Computed values

According to GGA-PBEsol, Co4Al3Ge in Pmmm has a largest Al–ligand distance in the first coordination shell of 2.851 Å.

According to HSE, rhombohedral Ti2NbCo6Ni3 in R3m (+1% equibiaxial strain in (11-20), other strain components zero) has a computed VBM–CBM gap of 0.0 eV.

At the rVV10 level, 2H graphite (carbon) (+1.5% [11-20]/[0001] shear strain) shows a strain energy per atom of 0.027 meV atom⁻¹ and a σ_shear of 0.064 GPa.

At the r²SCAN level, monoclinic Fe2Pt3Pd7 in C2/m (+3.6% [010]/[100] shear strain) shows a computed VBM–CBM gap of 0.0 eV.

At the GGA-PBEsol level, tetragonal Ba4CaO5 in I4/m (at the lattice parameters of Sr4CaO5) shows an incompressibility of 117 GPa.

At the r²SCAN level, Y4CdAuZn2 in Pmm2 (+2.25% biaxial strain in the (100) plane) shows a lattice parameter a of 3.542 Å, a cell parameter along the b axis of 5.218 Å, a c-axis length of 10.41 Å, a density of 6.869 g/cm^3, an average nearest-neighbor distance of 3.101 Å and a distance from gold to the closest atom in its first coordination shell of 3.107 Å.

According to GGA-PBEsol, Na2LiCoH6 in P-3m1 has a polycrystalline shear modulus in the Voigt-Reuss-Hill approximation of 16.19 GPa, a Hill-averaged Young's modulus of 38.80 GPa, a C11 of 56.82 GPa, a C12 of 11.62 GPa and a C13 of -3.53 GPa.

At the r²SCAN level, trigonal TiTaNb in P3m1 shows an E_form of 0.0 eV atom⁻¹.